DFT results

Compound  Space group  Method  Volume [A^3/atom]
orthorhombic W₅Mn₂B₆  Amm2  r2SCAN meta-GGA  10.3